Within LAK on r2SCAN geometries, a Ga atom (bonded to 4 O; 3.00 Å from the defect) at interstitial H (charge -1; as H on metal; nearest metals Zn at 1.6 Å, In at 2.1 Å, Ga at 2.3 Å, Ga at 2.9 Å and Ga at 3.0 Å) in non-crystalline InGaZnO4 formed by cooling at 270 kelvin per picosecond (remark: such values missed their lab check; a learned potential made the glass; usually not the lowest form at this charge) is found to have a quadrupole coupling C_Q of ⁷¹Ga of -21.3 MHz.